Computed values

When CH$_3$F on the mixed aluminum/ruthenium-terminated RuAl (110) surface is calculated with optB88-vdW//rev-vdW-DF2 (remark: the same calculation in rev-vdW-DF2 missed its lab check on binding energies), the harmonic free energy of adsorption at 10 Pa (200 °C) is 0.71 eV, the harmonic free energy of adsorption at 10 Pa (300 °C) is 0.90 eV and the harmonic free energy of adsorption at 10 Pa (400 °C) is 1.10 eV.